Q: What does harmonic phonons (r2SCAN+U, with PBEsol+U's Born charges) give for Ba3Cu2O5 in Immm?
A: The lowest optical phonon frequency at Γ from r2SCAN+U (negative if imaginary) is 69 1/cm, the highest Γ-point phonon frequency without LO-TO splitting (r2SCAN+U) is 498 1/cm, the wavenumber of the softest cell-doubling mode from r²SCAN+U (negative when imaginary) is 32 1/cm, the r2SCAN+U most negative phonon frequency (0 if no imaginary modes) is 0 1/cm, the maximum phonon frequency ω<sub>max</sub> calculated with r²SCAN+U is 538 1/cm and the r²SCAN+U mean phonon frequency ⟨ω⟩ is 231 1/cm.

Q: What does r2SCAN give for BiAlB<sub>2</sub>O<sub>6</sub> in R-3?
A: The bulk modulus K is 172 GPa.

Q: What does r2SCAN give for ordered W<sub>0.625</sub>Mo<sub>0.375</sub> in P4/mmm?
A: The density is 15.87 g/cm³, the decomposition energy ΔE<sub>d</sub> (compound minus competing phases) is 4 meV per atom, the E<sub>coh</sub> is 7.10 eV atom⁻¹ and the N(E<sub>F</sub>) is 0.45 per eV per atom.

Task: estimate the LDA result for RuNi<sub>8</sub> in I4/mmm.
Answer: magnetic moment per atom 0.51 μ_B/atom

Task: estimate the r2SCAN+DMFT at 600 K with J = 0.2 eV and a fixed double counting, paramagnetic, with an assumed rate for phonons result for Ni<sub>7</sub>Fe<sub>5</sub> in P4/mmm (j: 0.2, double counting: fixed, bands: r2scan, kelvin: 600) (remark: with mostly assumed scattering).
Answer: DMFT-calculated dc resistivity in the PM phase at 600 K 32 μΩ-cm

Task: estimate the r2SCAN+rVV10 result for the (0001) surface of RbK2Ag3As2 in R-3m.
Answer: valence band maximum below the vacuum level 2.48 eV

Task: estimate the the bands' velocities (r2SCAN, with PBEsol's spin-orbit correction) result for CuPtSr<sub>2</sub> in R3m.
Answer: r2SCAN plasma energy including any spin-orbit correction 3.98 eV

Task: estimate the r2SCAN result for MnTm<sub>6</sub>Pb<sub>2</sub>S<sub>14</sub> in P3 (remark: 4f moments left out; the magnetic order is undecided).
Answer: magnetic moment per atom 0.22 μ_B/atom

Q: What does HSE06 give for Cu3HgI3 in C2/m?
A: The theoretical band gap E<sub>g</sub> is 2.97 eV.

Q: What does r2SCAN+rVV10 give for AgIn2PSe2 in I-4m2?
A: The bulk modulus K is 59 GPa.

Q: What does r2SCAN+rVV10 give for Mg<sub>8</sub>Ho<sub>3</sub> in R-3m?
A: The bulk modulus K is 44 GPa.

Q: What does r2SCAN, with independent particles give for Os<sub>7</sub>Sc<sub>4</sub>Ge<sub>6</sub> in Im-3m?
A: The film k at 365 nm is 2.65 and the film refractive index at 365 nm is 3.52.

Q: What does r2SCAN, static, by perturbation theory give for GaN?
A: The maximum co-polarised NLO coefficient d in the static limit is 3.32 pm/V and the powder-averaged static SHG coefficient is 2.201 pm/V.

Task: estimate the r2SCAN result for ordered Ga<sub>0.2</sub>Al<sub>0.8</sub>Sb in Imm2.
Answer: EPC constant λ at a p-type doping level of 0.05 holes/atom (r2SCAN) 0.249, Allen–Dynes log-average phonon frequency (0.05 holes/atom, r2SCAN) 15.8 meV, r2SCAN superconducting transition temperature from anisotropic theory with 0.05 holes per atom 0.0 K and superconducting T<sub>c</sub> at 0.05 holes/atom (r2SCAN) 0.0 K

Task: estimate the r2SCAN result for DyFe4Si2 in Pnnm.
Answer: bulk modulus K 137 GPa

Q: What does HSE06 give for CaSiTeO<sub>6</sub> in P312?
A: The highest principal lattice thermal conductivity at 300 K from the Peierls–Boltzmann equation with the HSE06 hybrid functional is 17.76 W m-1 K-1.